Nb2W2Mo in C2/m, (100) surface, 12.9 Å film / SevenNet-l3i5 (machine-learned potential) / surface energy: 2.61 J/m2
(11-20) TaNbC2 surface in P-6m2, hexagonal, 5.5-Å-thick slab / DFT (r2SCAN) / surface energy: 2.25 J/m2
(010) B2NAs surface in C2/m, monoclinic, 6.6-Å-thick slab / DFT (LDA) (remark: doubtful: it includes the strain energy of another functional's geometry) / surface energy: 0.74 J/m2
hcp Cu in P63/mmc, (0001) surface, 6.3 Å film / PW91 (remark: doubtful: it includes the strain energy of another functional's geometry) / surface energy: 1.54 J/m2; vs measured: Cu (Fm-3m): mean surface energy 1.72 J/m² (at melting point)